First-principles data

Within LDA, MgZnW2O8 [P2] is found to have a me* of 1.67 m₀.
tetragonal TaK2SbO6 [P4/mmm, No. 123] (uniaxial [110] strain of +3%) was studied in r2SCAN, where its me* equals 0.25 m₀.
β-TaNO (biaxial ε∥ = -3%, (001) plane) was studied in PBE, where its me* equals 0.65 m₀.
Zn3SeTe2 [P3m1] was studied in PBEsol, where its me* equals 0.09 m₀.